Compound; Symmetry; Case; Functional; Result
Ba2HfS4; I4/mmm, No. 139; -1.5% biaxial strain in the (001) plane; LDA; volume 25 Å³/atom
InGa3Te2Se2; R3m; +1% biaxial strain in the (0001) plane; HSE06+D3(BJ); "calculated smallest direct gap 0.643 eV; total energy per atom referenced to zero strain 1.644 meV atom⁻¹; ⟨σ∥⟩ (tension positive) 0.954 GPa"